Computed values

## Mn3O5(OH) in Cm
r²SCAN+U results
computed band gap E_g: 1.0 eV